Computed values

Q: What does HSE06+D3 give for DyGeSe3 in R-3?
A: The ρ is 6.10 g/cm^3 and the energy relative to competing phases is 64 meV atom⁻¹.

Task: estimate the r2SCAN result for Sc2Ni9Ir in P-6m2.
Answer: bulk elastic modulus 183 GPa

Q: What does HSE06 with spin-orbit coupling give for Cd3ZnTe4 in P3m1?
A: The difference between the direct and fundamental band gaps (HSE06+SOC) is 0.00 eV and the SOC-induced band gap narrowing (HSE06) is 0.31 eV.

Task: estimate the HSE06 result for SrAcAlTiO6 in P4/nmm.
Answer: magnetization M 0.00 μ_B/atom